Calculated properties

Calculations on KY5Ag4O10 (P-3m1) with r²SCAN yield a volume of 16 Å³/atom.
Calculations on SbAs7 (P1) with r2SCAN+rVV10 yield an energy above competing phases of 47 meV/atom.
Calculations on NaYSe2 (R-3m) with r2SCAN+rVV10 yield a net moment of 0.0 μB/atom.
With HSE06, we obtain for Cs3RbPb4 (Cmcm) a computed band gap of 0.4 eV.
With r2SCAN+rVV10, we obtain for CsNaVSe3 (Cmcm) a mean binding energy of the Na of 2.18 eV per atom, a swelling with the Na, against the emptied crystal of 17.4 %, a mean voltage for removing all the Na of 2.18 V, an energy above rivals with all the Na removed of 68 meV per atom and an energy above rivals once emptied of Na of 68 meV per atom.
Calculations on YCuTeS (P21/c) with HSE06 yield a computed band gap of 1.1 eV.
With r2SCAN+rVV10, we obtain for CsSnBr3 (caesium tin bromide) (Im-3) a volume of 38 Å³/atom.
Calculations on EuCdSn (P-62m) with r2SCAN+rVV10 yield a bulk modulus of 49 GPa.
With PBE, we obtain for scheelite-type CaMoO4 (I41/a) a density of 4.11 g/cm³, an energy above competing phases of -165 meV/atom and a cohesive energy of 6.00 eV/atom. Measurements on CaMoO4 (I41/a) find a density of 4255 kg/m³ (tetragonal 4/m, single crystal).
With r²SCAN, we obtain for Li2Mg5B4N8 (I222) a net moment of 0.0 μB/atom.
Calculations on Sc2Co2Sn (P4/mbm) with r²SCAN yield a bulk modulus of 98 GPa.
With r²SCAN, we obtain for NiFeF6 (R-3) a computed least direct gap of 0.69 eV.